Computed values

Within rigid-ion Morse (force field), a (001)-oriented surface of Al4SiO8 (space group C2/m) (7.4 Å film) is found to have a γ_surf of 2.4 J/m^2. Within DFT (PBE), a (111)-oriented surface of fcc cobalt (12.2 Å film) is found to have a γ_surf of 2.1 J/m^2. When Co (Fm-3m) is measured, the mean surface energy is 2.282 J/m² (high temperature, near melting point). Within BLYP, the (100) surface of ZrO2 (space group Pca21) (10.6 Å film) (remark: doubtful: it includes the strain energy of another functional's geometry) is found to have a γ_surf of 0.8 J/m^2. When ZrO2 (phase not stated) is measured, the mean surface energy is 0.6 J/m². Within SevenNet-0 (machine-learned potential), a (010)-oriented surface of ZnMgO2 (space group Cm) (8.2 Å film) is found to have a γ_surf of 1.1 J/m^2. A (100)-oriented surface of RuLaSi3 (space group I4mm) (8.5 Å film) was studied in DFT (PBE), where its γ_surf equals 1.3 J/m^2. Within MACE-MPA-0 (machine-learned potential), a (11-20)-oriented surface of Cd2SSe (space group R3m) (4.3 Å film) is found to have a γ_surf of 0.2 J/m^2. Within AM05, the (110) surface of NiAgCu2Al2 (space group P4mm) (8.6 Å film) (remark: doubtful: it includes the strain energy of another functional's geometry) is found to have a γ_surf of 1.5 J/m^2. A (11-20)-oriented surface of lithium selenogallate (LiGaSe2) (space group R3m) (12.2 Å film) was studied in r2SCAN+D3(BJ) (remark: doubtful: it includes the strain energy of another functional's geometry), where its γ_surf equals 0.4 J/m^2. Within PET-OMAD-S (machine-learned potential), a (010)-oriented surface of HfSr2O4 (space group Pbam) (5.2 Å film) is found to have a γ_surf of 1.3 J/m^2. Within DFT (PBE), a (0001)-oriented surface of hcp cesium (13.2 Å film) is found to have a γ_surf of 0.1 J/m^2. A (0001)-oriented surface of Zr3C2 (space group R-3c) (5.4 Å film) was studied in PET-OMAD-S (machine-learned potential), where its γ_surf equals 2.0 J/m^2. Within DFT (PBEsol), a (11-20)-oriented surface of CuPt-ordered GaInSb2 (8.9 Å film) is found to have a γ_surf of 0.5 J/m^2. A (010)-oriented surface of PtIrSi2 (space group P2_1/m) (7.1 Å film) was studied in DFT (PBEsol), where its γ_surf equals 2.2 J/m^2. Within PET-MAD-S 1.6 (machine-learned potential), a (110)-oriented surface of AlBAs2 (space group C2/m) (7.0 Å film) is found to have a γ_surf of 1.0 J/m^2. The (110) surface of TaC (space group F-43m) (8.5 Å film) was studied in SevenNet-l3i5 (machine-learned potential), where its γ_surf equals 1.8 J/m^2. Experimentally, TaC (phase not stated) has a mean surface energy of 1.29 J/m² (1373 K). A (010)-oriented surface of B2NAs (space group C2/m) (5.2 Å film) was studied in r2SCAN+rVV10 (remark: doubtful: it includes the strain energy of another functional's geometry), where its γ_surf equals 0.9 J/m^2. Within RPBE, a (001)-oriented surface of anosovite-type tantalum(V) nitride (5.1 Å film) (remark: doubtful: it includes the strain energy of another functional's geometry) is found to have a γ_surf of 1.6 J/m^2. Within MEAM (force field), the (110) surface of Co3Ni (space group P4/mmm) (3.4 Å film) is found to have a γ_surf of 1.9 J/m^2. Within PET-OMat-S (machine-learned potential), a (110)-oriented surface of half-Heusler NiHfSi (10.1 Å film) is found to have a γ_surf of 2.2 J/m^2. The (11-20) surface of WMoN2 (space group P3m1) (7.3 Å film) was studied in DFT (PBE) (remark: doubtful: it includes the strain energy of another functional's geometry), where its γ_surf equals 1.3 J/m^2. Within DFT (PBEsol), the (010) surface of Cs2Rb (space group Fmmm) (18.9 Å film) is found to have a γ_surf of 0.1 J/m^2. A (11-20)-oriented surface of Sn2AuCoHf2 (space group R3m) (8.8 Å film) was studied in DFT (PBEsol), where its γ_surf equals 1.9 J/m^2. A (11-20)-oriented surface of ZnMgSSe (space group P3m1) (7.9 Å film) was studied in DFT (PBEsol), where its γ_surf equals 0.4 J/m^2. Within DFT (PBEsol), the (11-20) surface of Al2CS (space group R3m) (6.9 Å film) (remark: doubtful: it includes the strain energy of another functional's geometry) is found to have a γ_surf of 1.3 J/m^2.